{"compound": "HfTe", "space_group": "P4/nmm", "method": "r2SCAN, with independent particles", "film extinction coefficient at 365 nm": 1.81, "Re(ñ) of the film at 365 nm": 2.93}
{"compound": "β-Nb₂N", "method": "r2SCAN, with independent particles", "film extinction coefficient at 365 nm": 2.90, "Re(ñ) of the film at 365 nm": 2.89}
{"compound": "Sc₅Ge₃", "space_group": "P6₃/mcm", "method": "r2SCAN, with independent particles", "film extinction coefficient at 365 nm": 2.01, "Re(ñ) of the film at 365 nm": 2.21}
{"compound": "RbRhPb₄", "space_group": "I4/mcm", "method": "r2SCAN, with independent particles", "film extinction coefficient at 365 nm": 2.72, "Re(ñ) of the film at 365 nm": 2.52}
{"compound": "TiCr₂Po₄", "space_group": "C2/m", "method": "r2SCAN, with independent particles", "film extinction coefficient at 365 nm": 1.96, "Re(ñ) of the film at 365 nm": 2.80}
{"compound": "Ba₄LaO₅", "space_group": "I4/m", "method": "r2SCAN, with independent particles", "film extinction coefficient at 365 nm": 0.04, "Re(ñ) of the film at 365 nm": 1.97}
{"compound": "ErMgTl", "space_group": "P6̄2m", "method": "r2SCAN, with independent particles", "film extinction coefficient at 365 nm": 2.97, "Re(ñ) of the film at 365 nm": 1.94}
{"compound": "Zr₂Se₂S", "space_group": "Fddd", "method": "r2SCAN+rVV10, with independent particles", "film extinction coefficient at 365 nm": 1.03, "Re(ñ) of the film at 365 nm": 2.58}
{"compound": "BaV₄O₉", "space_group": "P4/n", "method": "r2SCAN+U with the gap of HSE06, with independent particles", "film extinction coefficient at 365 nm": 0.00, "Re(ñ) of the film at 365 nm": 2.02}
{"compound": "Pt2Cu", "space_group": "Pnma", "method": "r2SCAN, with independent particles", "film extinction coefficient at 365 nm": 2.90, "Re(ñ) of the film at 365 nm": 1.60}
{"compound": "Cu2CdSnTe2S2", "space_group": "C2", "method": "r2SCAN+rVV10 with the gap of HSE06, with independent particles", "film extinction coefficient at 365 nm": 1.01, "Re(ñ) of the film at 365 nm": 3.03}
{"compound": "Mg₂Pd₅Al", "space_group": "Pbam", "method": "r2SCAN, with independent particles", "film extinction coefficient at 365 nm": 2.45, "Re(ñ) of the film at 365 nm": 1.47}
{"compound": "BN", "space_group": "P6₃/mmc", "method": "r2SCAN+rVV10 with the gap of HSE06, with independent particles", "film extinction coefficient at 365 nm": 0.00, "Re(ñ) of the film at 365 nm": 1.97}
{"compound": "1T-HfTe₂", "method": "r2SCAN+D4, with independent particles", "film extinction coefficient at 365 nm": 0.84, "Re(ñ) of the film at 365 nm": 2.66}
{"compound": "Sc₃Pd₄", "space_group": "R3̄", "method": "r2SCAN, with independent particles", "film extinction coefficient at 365 nm": 2.22, "Re(ñ) of the film at 365 nm": 2.68}
{"compound": "ZrTe₅", "space_group": "Cmcm", "method": "r2SCAN, with independent particles", "film extinction coefficient at 365 nm": 1.91, "Re(ñ) of the film at 365 nm": 2.70}
{"compound": "In3GaO6", "space_group": "R-3", "method": "r2SCAN with the gap of HSE06, with independent particles", "film extinction coefficient at 365 nm": 0.01, "Re(ñ) of the film at 365 nm": 2.18}
{"compound": "MnFeSn₄", "space_group": "I422", "method": "r2SCAN, with independent particles", "film extinction coefficient at 365 nm": 3.98, "Re(ñ) of the film at 365 nm": 2.53}
{"compound": "KB₆", "space_group": "Pm3̄m", "method": "r2SCAN, with independent particles", "film extinction coefficient at 365 nm": 0.72, "Re(ñ) of the film at 365 nm": 2.41}
{"compound": "MgMnFeTaO₆", "space_group": "R3", "method": "r2SCAN+U with the gap of HSE06, with independent particles", "film extinction coefficient at 365 nm": 0.42, "Re(ñ) of the film at 365 nm": 2.09}
{"compound": "AcHg₂In", "space_group": "Cmcm", "method": "r2SCAN+rVV10, with independent particles", "film extinction coefficient at 365 nm": 2.60, "Re(ñ) of the film at 365 nm": 1.77}
{"compound": "Ba₂GdNbO₆", "space_group": "I4/m", "method": "r2SCAN with the gap of HSE06, with independent particles", "film extinction coefficient at 365 nm": 0.00, "Re(ñ) of the film at 365 nm": 2.21}
{"compound": "Er₁₁Ir₄Tl₉", "space_group": "Cmmm", "method": "r2SCAN, with independent particles", "film extinction coefficient at 365 nm": 2.64, "Re(ñ) of the film at 365 nm": 2.24}
{"compound": "Ga₃Se₄", "space_group": "P4̄3m", "method": "r2SCAN+rVV10, with independent particles", "film extinction coefficient at 365 nm": 0.75, "Re(ñ) of the film at 365 nm": 3.02}
{"compound": "LiTi3O6", "space_group": "C2/m", "method": "r2SCAN, with independent particles", "film extinction coefficient at 365 nm": 0.12, "Re(ñ) of the film at 365 nm": 2.54}
{"compound": "ferberite (FeWO₄)", "method": "r2SCAN+U with the gap of HSE06, with independent particles", "film extinction coefficient at 365 nm": 0.12, "Re(ñ) of the film at 365 nm": 2.65}
{"compound": "Pd₂Te", "space_group": "Cmc2₁", "method": "r2SCAN, with independent particles", "film extinction coefficient at 365 nm": 2.15, "Re(ñ) of the film at 365 nm": 2.35}
{"compound": "Li₂Cu₅Si₄O₁₄", "space_group": "P1̄", "method": "r2SCAN+U with the gap of HSE06, with independent particles", "film extinction coefficient at 365 nm": 0.00, "Re(ñ) of the film at 365 nm": 1.88}
{"compound": "Ni₂CuB", "space_group": "C2/m", "method": "r2SCAN, with independent particles", "film extinction coefficient at 365 nm": 2.15, "Re(ñ) of the film at 365 nm": 2.00}
{"compound": "Ti3Co20B6", "space_group": "Fm-3m", "method": "r2SCAN, with independent particles", "film extinction coefficient at 365 nm": 3.27, "Re(ñ) of the film at 365 nm": 2.60}
{"compound": "L21 Co₂FeAl", "method": "r2SCAN, with independent particles", "film extinction coefficient at 365 nm": 3.10, "Re(ñ) of the film at 365 nm": 1.93}
{"compound": "La5B2N6", "space_group": "C2/m", "method": "r2SCAN+rVV10, with independent particles", "film extinction coefficient at 365 nm": 0.82, "Re(ñ) of the film at 365 nm": 2.78}